DFT results

With LDA, we obtain for MoCs3O3F3 [R3, rhombohedral] a calculated widest gap near the Fermi level of 4.103 eV and a calculated gap between filled and empty levels of 4.103 eV. With r²SCAN, we obtain for the (010) surface of Zr2TiGeO8 [Imm2] (9.9 Å film) an electron affinity of 5.17 eV. With N12, we obtain for Mn_Cu in Al6CuAg [Fm-3m, cubic] (on 1 of 4 sublattice sites) a density of states within about 0.4 eV of the Fermi level of 0.409 states/eV per atom, a net spin moment of the cell of 2.423 μB and a largest spin moment on one atom of 2.349 μB. Calculations on Cd_In (site 2 of 2) in In3Sc2YTe6 [C2/m, monoclinic] (on 1 of 9 sublattice sites) with HSE06 yield a calculated gap between filled and empty levels of 0.000 eV. With LDA, we obtain for the (1 1 0) surface of Al3NiRh2 [P4/mmm, tetragonal] (8.4 Å slab) a calculated band gap of 0.00 eV. With r2SCAN+SOC, we obtain for a neutral N interstitial in ZrBi [P213] (32-atom cell) a density of states within about 0.4 eV of the Fermi level of 0.458 states/eV per atom. Calculations on a thin film exposing the (100) face of InSrN (ca. 10 Å thick, in the ordered crystal's own setting, outermost In sites occupied by Ag) with rev-vdW-DF2 yield a density of states within about 0.2 eV of the Fermi level of 0.671 states/eV per atom. Calculations on Pt3Ge2Si2 [C2/m, monoclinic] with PBEsol yield a formation energy of -0.51 eV per atom.